Calculated properties

a freestanding ZrO$_{2}$ membrane with (110) faces and 10 cation layers, derived from the monoclinic P21/c polymorph (zero adsorbate coverage) was studied in r2SCAN on r2SCAN+rVV10 geometries (remark: not checked against measurements), where its specific surface energy (mean of both faces) equals 1.50 J/m2, its relative energy with the bulk monoclinic (P21/c) phase set to zero equals 359.6 meV per cation and its absolute difference in E$_{vac}$ between the top and bottom surfaces equals 0.00 eV.
Within PBEsol on r2SCAN+rVV10 geometries, a slab model of the tetragonal Hf$_{0.5}$Zr$_{0.5}$O$_{2}$ (112) surface (P42/nmc, free-standing, 8 cation layers) (indices defined for lattice constants 3.6, 3.6, 5.2 Å, hafnium and zirconium occupying alternate planes, double-sided adsorption with 2 H$_{2}$O per side in a 37 Å² cell) (remark: the same calculation in r2SCAN+rVV10 missed its lab check; it may have no barrier to the lower form; only metastable) is found to have a specific surface energy (mean of both faces, relative to the crystal and free H2O at 0 K) of 0.12 J/m2.
Within r2SCAN+rVV10, a free-standing (011) film of 8 cation layers cut from polar orthorhombic (Pca21) HfO2 (polar axis c, with 4 H2O taken up on each face and 1 × (H⁺ taken off on the positive face and H⁺ added on the negative face) per 37 Å² cell) (remark: not checked against measurements) is found to have a specific surface energy (mean of both faces, relative to the crystal and free H2O at 0 K) of -0.45 J/m2, a formation energy relative to monoclinic P21/c bulk and gas-phase H$_{2}$O at 0 K of -85.0 meV per cation and a relative energy of the parent bulk polymorph, referenced to bulk monoclinic P21/c of 44.8 meV per cation.
anatase TiO$_{2}$ (112) (bulk I41/amd, free-standing slab, 6 cation layers) (-2% in-plane biaxial strain, unpassivated) was studied in HSE06 on r2SCAN+rVV10 geometries (remark: not checked against measurements), where its specific surface energy (mean of both faces, relative to the equally strained crystal) equals 0.94 J/m2 and its absolute difference in E$_{vac}$ between the top and bottom surfaces equals 0.00 eV.
Within DFT (PBEsol), the crystal surface cut parallel to the (5 4 $\bar{1}$) plane of W (space group No. 229) (unreconstructed (110) vicinal) (remark: not checked against measurements) is found to have a specific surface energy of 3.78 J/m2.
Within r2SCAN+rVV10//rev-vdW-DF2, HfSi (011) (space group No. 62) (outer planes as cut: Si2/Si2/Hf2/Hf2 at depths of 0.0/0.7/1.5/2.2 Å, axes: 6.9 × 3.8 × 5.2 Å) (remark: not checked against measurements) is found to have a specific surface energy (at mid-range chemical potentials) of 2.36 J/m2.